Computed values

A sheet of GaTeSiAs (two layers, parallel, Te over Si) was studied in r2SCAN+D3(BJ) (remark: doubtful), where its E_vac − E_CBM equals 4.58 eV.
A sheet of LaFI2 (two layers, parallel, I over La) was studied in DFT-LDA, where its E_vac − E_CBM equals 3.92 eV.
Within mBEEF, a sheet of BSe (two layers, turned 180°, Se over Se) is found to have an E_vac − E_CBM of 2.98 eV.
A 2D form of HfSSe was studied in DFT-LDA (remark: doubtful), where its E_vac − E_CBM equals 5.25 eV.
A sheet of SnAt2 (two layers, turned 180°, At over At) was studied in MGGAC, where its E_vac − E_CBM equals 3.55 eV.
A 2D form of calcium indium sulfide (Ca₂In₂S₅) (two stacked monolayers, same orientation, sulfur above deeper-lying sulfur) was studied in HSE06+D3, where its E_vac − E_CBM equals 4.45 eV.
Within r2SCAN+D3(BJ), a 2D form of GaAlSeS (180°-twisted bilayer, Se-on-Se stacking) (remark: doubtful) is found to have an E_vac − E_CBM of 3.32 eV.
A 2D form of Te₂As₂S was studied in DFT-LDA, where its E_vac − E_CBM equals 4.28 eV.